Computed values

Task: estimate the HSE06 on r2SCAN geometries result for the metal with the most spin at an O vacancy (charge +1) in InGaZnO$_{4}$ quenched into the amorphous state at 270 K ps⁻¹ (remark: not checked against measurements; a learned potential made the glass; this method's Ga and In couplings were 30 to 70% too small in two measured radicals; the isotropic part lacks core polarization; such forms are almost never the stable ones; most sites may ionize in a larger cell; some sites aren't minima in HSE06).
Answer: isotropic ¹¹⁵In hyperfine coupling (mean over 13 sites where that is In) 3189 MHz, isotropic part of the ¹¹⁵In hyperfine tensor (lowest across 13 sites where the atom concerned is In) 1656 MHz, maximum isotropic ¹¹⁵In hyperfine coupling constant among 13 sites where that atom is In 5603 MHz, scatter (1σ) of the isotropic ¹¹⁵In hyperfine coupling (over 13 sites where that is In) 1340 MHz, isotropic ¹¹⁵In hyperfine coupling (mean over the 9 sites where it's bonded to 4 O) 3213 MHz and isotropic ¹¹⁵In hyperfine coupling (mean over the 3 sites where it's bonded to 5 O) 3417 MHz